[HSE06] defect complex of an oxygen vacancy and an added chlorine atom near the a-Al2O3/a-InGaZnO4 heterointerface, 1.2 Å into the amorphous Al2O3 from interface 1 (remark: one site in one model; includes a wider rearrangement of the stack; a lower structure may be missing; not checked against measurements): passivation reaction energy at the midgap Fermi level of amorphous InGaZnO4, chemical potential set by Cl2 molecules (negative if exothermic) = 0.24 eV, ΔE of the reaction defect + HCl → passivated defect + 1/2 H2 at EF = midgap of amorphous InGaZnO4 (ΔE < 0 exothermic) = 1.22 eV